formula	space group	system	theory	remark	result
bare TiO2 anatase (101) surface	-	O atom (bonded to C; one of 4 alike) of intact adsorbed Mo(CO)6, surface coverage 0.86 nm⁻²	r2SCAN ΔSCF on r2SCAN+rVV10 geometries	its lab check passed, but had no case like this	EB(O 1s) (adsorbate-free surface E_vac = 0, calibrated to one experimental line) 539.52 eV; O 1s CLS relative to the substrate component 3.94 eV; initial-state term of ΔEB(O 1s) relative to the substrate line 2.69 eV; final-state term of ΔEB(O 1s) relative to the substrate peak 1.25 eV
AlOs	Pm-3m	freestanding [100]-oriented nanowire, 0.59 nm in diameter,, 6-atom Al3Os3 repeat unit, axial transport at 300 K	RPBE on rescaled r2SCAN geometries	not checked against measurements; its moments gain little, and may vanish with more k-points	Sharvin conductance 4.71 G₀; Sharvin conductance per unit area 1.32 ×10¹⁵ S/m²; Sharvin conductance per unit area relative to the bulk value 1.07; σ/σ_bulk in the constant relaxation time approximation with τ = τ_bulk 0.602; percentage of ballistic conductance carried by majority-spin electrons 39 %
InGaZnO4 (amorphous, surface OH: 6.9 nm⁻²)	-	band of the antisymmetric N-C stretch of CH2 bonded to C and N (mixed with the rock of CH3 bonded to C; one mode per cell) at the reacting site before the step O-H* + O-SiH2(NEt2)* → (O)2SiH2* + HNEt2 (earlier: SiH2(NEt2)2 binds at O-H and loses NEt2 as HNEt2), 1.2 nm² per periodic cell	r2SCAN+rVV10	such values missed their lab check in r2SCAN+rVV10; one small patch, and a learned potential made the glass	wave number (harmonic) 1179 cm^-1
Ni3Si (trinickel silicide)	Pm-3m	interstitial iodine diffusion, in its equilibrium configuration I kicks out a host Si atom and occupies its site	PBEsol on rescaled r2SCAN geometries	not checked against measurements; the lowest interstitial has a host atom off its site, which may take a high barrier to reach; the whole cell distorts with the interstitial, so it may depend much on the cell's size; the small cell strains the interstitial, raising its energy; the small cell strains the saddle, raising its energy; a lower path may have been missed; reaching this path from the most stable site may cost more	Em (3D diffusion, without ZPE) 2.00 eV; ZPE-corrected 3D migration barrier (ZPE from r2SCAN) 1.99 eV
N2H4 adsorbed on I-precovered Mo(321) with 6.3 I atoms per nm²	-	slab cell with a surface area of 1.11 nm²	rev-vdW-DF2	-	minimum adsorbate–surface N–Mo distance 2.27 Å; r(N–H) within the adsorbate 1.03 Å; N–N bond length in the adsorbate 1.46 Å
non-crystalline In–Ga–Zn oxide with [In]:[Ga]:[Zn] = 1:4:1	-	O atom (bonded to 2 Ga and 1 Zn; 3.72 Å from the defect) at interstitial H (charge -1; as a hydroxyl; nearest metals Zn at 2.4 Å, Ga at 2.4 Å, Ga at 2.4 Å, Ga at 2.5 Å and Ga at 2.7 Å)	LAK on r2SCAN geometries	such values missed their lab check; a learned potential made the glass; metals trap two of the electrons, and in HSE06 such forms are almost never as stable as charge +1; includes a lasting rearrangement of the glass	¹⁷O quadrupole coupling C_Q (eQV_zz/h) 4.48 MHz
Zn2SnO4 (P4122) doped with 1.5×10^21 cm^-3 Zr on Zn sites (6.25% substitution)	-	uncharged dopants in a regular array, each next to 6 oxygen atoms, r2SCAN lattice as before doping, point symmetry 2 at the dopant, SOC ignored	HSE06 on r2SCAN geometries	this method missed its lab check; another form is close in energy, and other methods may prefer it	theoretical Eg(charged) − Eg(neutral) for the undoped host with as many extra electrons in jellium -0.282 eV; shift of the absorption edge to higher energy in the dopant-free host with the same number of extra electrons in jellium 1.789 eV; electron optical effective mass (undoped host, same electron concentration, jellium background) 0.537 m₀; Drude plasma frequency of the pristine host with the same electron concentration and a uniform compensating background 2.82 eV
cristobalite-like germanium diselenide	I-42d	tungsten in an interstitial position	DFT-HSE06	-	W–Se nearest-neighbour bond length for charge +3 2.56 Å; W–Se nearest-neighbour bond length for charge +2 2.57 Å; W–Se nearest-neighbour bond length for charge +1 2.48 Å; W–Se nearest-neighbour bond length for charge 0 2.48 Å; W–Se nearest-neighbour bond length for charge -1 2.29 Å; W–Se nearest-neighbour bond length for charge -2 2.22 Å
adsorbed CO on Al/Ru-terminated RuAl(110)	-	-	detailed balance with unit sticking on rev-vdW-DF2	this method missed its lab check on binding energies	desorption rate constant at 200 °C, log10(k/s⁻¹) -7.7; desorption rate constant at 300 °C, log10(k/s⁻¹) -3.7; desorption rate constant at 400 °C, log10(k/s⁻¹) -0.9
PtAl2	Fm-3m	fluorite-type structure, in uniaxial strain normal to (100), lateral lattice held	DFT-PBEsol	-	true tensile stress σ at ε = 18% 21.6 GPa; true tensile stress σ at ε = 21% 23.8 GPa; true tensile stress σ at ε = 24% 25.6 GPa
monoclinic HfO2	P21/c	C on O's site next to interstitial Cu, charge -1, on the O site with 4 Hf at 2.14 to 2.25 Å	DFT-r2SCAN	such values missed their lab check	O 1s binding energy shift from the defect-free crystal in the initial-state approximation, for one atom 3.4 Å from the defect centre (lower value of 2 site types at this distance) -0.40 eV; O 1s BE(defective) − BE(pristine), initial state only, single atom, higher-valued of 2 kinds of site at 3.4 Å from the defect centre -0.24 eV; O 1s initial-state CLS (binding-energy scale, perfect-crystal reference) of one atom at a distance of 5.0 Å from the defect centre -0.37 eV
wurtzite aluminum nitride	P63mc	magnesium dopant on an aluminum site paired with a calcium dopant on an aluminum site, charge +1, spin 3/2, about Cs symmetry, nucleus: Ca with 5 N at 2.20 to 2.75 Å, part of the defect, 2.2 Å from the atom with the most spin	r2SCAN on HSE06 geometries	a state with opposed spins is lower; the ground state is unsure	⁴³Ca quadrupolar coupling constant CQ 3.36 MHz; net unpaired spin inside the atomic Voronoi polyhedron 0.132 electrons
diamond-cubic germanium	-	indium–vacancy pair, at the measured lattice, charge 0, spin 1/2, about C2h symmetry, nucleus: Ge with 4 Ge at 2.45 to 2.48 Å, 4.16 Å from the atom with the most spin, mean of 2 alike	DFT-HSE06	probably depends on the cell's size; sensitive to the k-mesh; rough, as it's sensitive to the k-mesh; the isotropic part lacks core polarization	isotropic ⁷³Ge hyperfine constant -12.1 MHz; ⁷³Ge axial hyperfine parameter b (defined by A∥ = a + 2b) -0.82 MHz
polar Pca2₁ HfO2 with cation-site fractions of 12.5% Sc and 6.25% Mo	-	zero stress, single Hf26Sc4Mo2O64 SQS, homogeneous polarization switching via the tetragonal phase	DFT-r2SCAN	not checked against measurements; the tetragonal structure is distorted	polarisation switching barrier 48.4 meV per formula unit; ΔE between final and initial polarization states, E_final − E_initial, with dopants kept on their original sites 2.5 meV per formula unit; Psp (half the switching charge along c) 47.5 μC cm⁻²
Bi3SbTe6	R-3m	interstitial As, an ordered alloy	r2SCAN+rVV10	-	QTAIM charge of the As atom with the defect in the +3 charge state 0.27 e; QTAIM charge of the As atom with the defect in the +1 charge state 0.01 e; QTAIM charge of the As atom with the defect in the -1 charge state -0.32 e
4H-silicon carbide	-	silicon vacancy paired with a scandium dopant on a silicon site, kk configuration on Si sites, total magnetic moment 1 μ_B for q = 0 and 2 μ_B for q = -1	HISS	the same atoms are lower as another defect; the spin is unsure; may be a broken-symmetry spin state	configuration-coordinate difference ΔQ between the q = 0 and q = -1 equilibrium geometries 1.03 amu^½ Å; largest single-atom relaxation between charge states 0 and -1 0.18 Å
second transition state in the aqueous cleavage of the Si-O bond of Si(OH)F2-OSi(OH)3 (a cluster model of SiO2) by HF with HCl	-	3 further explicit waters, etchant at 1 mol/L, its parts already together, associative path; at this point: H transfer	B3LYP-D4/C-PCM	-	length of the Si–O bond to the leaving group 1.834 Å; imaginary-mode frequency νi (magnitude) 279 cm^-1
cubic Y2O3	Ia-3	Ge on Y's site next to Si on Y's site, charge +1, spin 1/2, on the Y site with 6 O at a mean 2.28 Å and the Y site with 6 O at a mean 2.28 Å, about C1 symmetry, nucleus: O with 1 Ge at 1.82 Å and 2 Y at 2.24 to 2.30 Å, 1.82 Å from the atom with the most spin	DD-PBE0 on HSE06 geometries	this charge is never the stable one	isotropic hyperfine parameter a for ¹⁷O -46.4 MHz; anisotropic ¹⁷O hyperfine coupling constant b (A∥ = a + 2b) -15.4 MHz; oxygen-17 quadrupole coupling constant (QCC) -5.56 MHz; net unpaired spin inside the atomic Voronoi polyhedron 0.092 electrons
the aqueous cleavage of the Si-Si bond of Si(SiH3)(OH)2-SiH3 (a cluster model of silicon) by OH⁻	-	2 further explicit waters, etchant at 1 mol/L, associative path	ωB97M-V/C-PCM//B3LYP-D4	this method missed its lab check; the change with temperature is unreliable	log10 of the pseudo-first-order Eyring rate constant per bond in s⁻¹ at 80 °C and 1 mol/L etchant 6.2
reaction Rh(acac)(cod)* → Rh(cyclo[CH2CH2CHCHCH2CHCHCH])(acac)* + H* on Rh(211) precovered with 11.2 B per nm²	-	1.78 nm² cell, acac: acetylacetonate, cod: 1,5-cyclooctadiene	RPBE//rev-vdW-DF2	the surface itself rearranges; the barrier may be far too high, as the path may not begin at the reactant's lowest pose; the reactant is unbound in this method, so this means little	intrinsic activation energy of the surface step, from the adsorbed reactant 1.48 eV
Si(100)-(2×1), with one Cl on each dimer atom	-	etch step (*Si)2SnCl2 + Cl(g) → (*Si)SnCl3 + *Si• (Cl• breaking the Sn-Si back bond, from the Sn side; once the site has reacted with 1 Cl2; Sn in place of the reacting Si atom), 1.18 nm² cell	rev-vdW-DF2//r2SCAN+rVV10	not checked against measurements; includes the strain of a crowded layer; without the halogen atom's spin-orbit coupling	ΔE_ads before reaction (negative if bound) -0.57 eV; ΔE_rxn (separated reactants → product) -1.73 eV
monoclinic gallium(III) oxide	-	fluorine dopant on an oxygen site paired with a beryllium dopant on a gallium site, lowest formation energy configuration for each q	DFT-HSE06	not checked against measurements	defect relaxation volume for q = 0 -5.9 Å^3; rate of change of formation energy with (001) in-plane biaxial tensile strain at charge 0 173 meV/%; ∂E_form/∂ε for [100] uniaxial loading with free lateral relaxation, tensile strain positive, charge 0 38 meV/%
a single Au adatom at a B step (with a triangular microfacet) of Zn(0001)	-	-	r2SCAN+rVV10	the adatom is metastable, as it's lower once it enters or rearranges the surface	nearest-neighbor Zn distance at the step foot 2.52 Å; q_Bader at the step foot -0.61 e; Hirshfeld spin moment, absolute value, at the step's foot 0.00 Bohr magnetons
the gas-phase abstraction RuH2(PF3)4 + CH3 → RuH(PF3)4 + CH4	-	-	ωB97M-V//ωB97X-D3(BJ)	this method missed its lab check on activation energies	activation enthalpy at 298 K relative to the separated reactants on the doublet surface 1.1 kJ mol⁻¹